IrNi3Ge2Si2 (Amm2, #38) / SevenNet-0 (machine-learned potential) (remark: doubtful: it relaxed to a cell whose proportions differ from the given one's by over 8%) / E_form: -0.36 eV/atom
W2Ni6SiGe3 (I4mm, #107) / MACE-MPA-0 (machine-learned potential) / E_form: -0.09 eV/atom
C24H15F6O8NS8 (P-1, #2) / r²SCAN+rVV10 / E_form: -0.27 eV/atom
Ba3GeBr2 (Immm, #71) / DFT (PBEsol) / E_form: -1.48 eV/atom
WMnFeGa (P-42m, #111) / DFT-LDA (remark: doubtful: it includes the strain energy of another functional's geometry) / E_form: -0.10 eV/atom
RuAsSe (P21, #4) / DFT (PBEsol) / E_form: -0.47 eV/atom
CdCN2 (I-42d, #122) / DFT-LDA / E_form: -0.02 eV/atom
Y4Ru4Ga (C2/m) / r²SCAN+rVV10 / E_form: -0.40 eV/atom
Hf2S3Se (Cm, #8) / MACE-MPA-0+D3(BJ) (machine-learned potential) (remark: doubtful: it relaxed to a cell whose proportions differ from the given one's by over 8%) / E_form: -1.24 eV/atom
Sn2GeSe6 (R-3, #148) / vdW-DF-C09 / E_form: -0.31 eV/atom
RhAu4 (Immm, #71) / r²SCAN+rVV10 / E_form: 0.10 eV/atom
MgBi2O6 (Cmmm, #65) / MACE-MPA-0 (machine-learned potential) / E_form: -1.37 eV/atom
ZrWSe2Te2 (P-3m1, #164) / hybrid DFT (HSE06) (remark: doubtful: it includes the strain energy of another functional's geometry) / E_form: -0.52 eV/atom
NaNdO2 (R-3m, #166) / DFT (PBEsol) / E_form: -2.69 eV/atom
SmLa2O4Cl (P4/mmm, #123) / DFT (r2SCAN) / E_form: -3.49 eV/atom
BaIrAlO6 (P-31c, #163) / SevenNet-l3i5 (machine-learned potential) / E_form: -1.75 eV/atom